Computed values

According to r2SCAN+U, trigonal RbMn$_{2}$PuBr$_{8}$ (P$\bar{3}$) has a Bader volume averaged over Rb sites of 34.2 Å³, a Bader volume averaged over Mn sites of 15.2 Å³, a Bader volume averaged over Pu sites of 21.7 Å³ and a Bader volume averaged over Br sites of 41.8 Å³.

According to r²SCAN, Ba4SrCa5 (P4/mmm) has a Bader volume averaged over Ba sites of 45.6 Å³, a Bader volume averaged over Sr sites of 34.0 Å³ and a Bader volume averaged over Ca sites of 63.9 Å³.